Task: estimate the collision-limit rate theory on ωB97M-V//ωB97X-D3(BJ) result for the protolytic elimination of HCl from Sn(CH3O)Cl + CH3OH to form Sn(CH3O)2 in the gas phase (remark: this method missed its lab check on rates; no saddle was found, and the real rate may be far lower).
Answer: upper bound on log₁₀(k_∞/k_coll) at 100 °C -10.3, upper bound on log₁₀(k_∞/k_coll) at 200 °C -8.3, upper bound on log₁₀(k_∞/k_coll) at 300 °C -7.1 and upper bound on log₁₀(k_∞/k_coll) at 400 °C -6.2